Computed values

[SCAN] W2GaSi3 (space group P4mm): electronic density of states near the Fermi level (within about 0.2 eV) = 0.319 states/eV per atom
[SCAN+rVV10] VTl2F6 (space group Fm-3m, cubic), +1.6% uniaxial strain along [111]: spin polarisation of the electronic states near the Fermi level = 100 %, maximum local spin moment = 1.010 Bohr magnetons
[DD-RSH-CAM] Ca2BaS3 (space group Immm, orthorhombic): computed electronic band gap = 3.37 eV
[r2SCAN meta-GGA] LuSbO3 (space group R3m, rhombohedral): computed electronic band gap = 3.87 eV
[r2SCAN meta-GGA] Al3As2N (space group Cmc21, orthorhombic): hole effective mass mh* harmonically averaged over directions = 0.522 m₀, Γ-point frequency of the computational cell's topmost phonon branch = 625.9 1/cm, excess enthalpy over a mechanical mixture of P63mc AlN and P63mc AlAs = 153.2 meV per atom
[r2SCAN meta-GGA] AlZnSbTe (space group R3m, rhombohedral), -2% uniaxial strain along [1-100] (remark: without LO-TO splitting): top zone-centre optical mode = 326 1/cm
[r2SCAN meta-GGA] NbAsS (space group Immm, orthorhombic), -3% uniaxial strain along [001]: electronic density of states near the Fermi level (within about 0.2 eV) = 0.705 states/eV per atom, strain energy = 6.180 meV per atom, uniaxial stress (tension positive) = -3.787 GPa
[SevenNet-0 (machine-learned potential)] Pt2Ta5 (space group I4/mmm, tetragonal): ΔHf = -0.34 eV per atom